Formula; Symmetry; System; Theory; E_vac − EF [eV]
HfZrGe2(010) surface; No. 26; 5.3 Å film; DFT (PBEsol); 4.04
Au3ZnSn3(0001) surface; No. 148; 11.5 Å film; HSE06 hybrid DFT; 4.60